First-principles data

## BiCd2SbO6 (P21)
DFT (r2SCAN) results
heat of formation: -1.42 eV/atom

## Ca2SnS4 (#65)
DFT (r2SCAN) results
heat of formation: -1.60 eV/atom

## NpRuGa2 (#63)
DFT (r2SCAN) results
heat of formation: -0.50 eV/atom

## Be8Cd8Si16As31P (#1)
r2SCANh results
heat of formation: -0.23 eV/atom

## Ba2CaWO6 (Fm-3m)
DFT (r2SCAN) results
heat of formation: -3.07 eV/atom

## Cr2B3 (#63), NSP calculation
DFT (r2SCAN) results
heat of formation: -0.33 eV/atom

## SrAg2SnSe4 (#23)
r2SCAN+rVV10 results
heat of formation: -0.80 eV/atom

## fcc nickel
DFT (r2SCAN) results
heat of formation: 0.00 eV/atom

## NaInTe2 (#72)
DFT (r2SCAN) results
heat of formation: -0.75 eV/atom

## KLaSiSe4 (#4)
DFT (r2SCAN) results
heat of formation: -1.51 eV/atom

## Sc2Ti2O7 (#227)
DFT (r2SCAN) results
heat of formation: -3.48 eV/atom

## Rb2Be2Si2O7 (#34)
DFT (r2SCAN) results
heat of formation: -2.81 eV/atom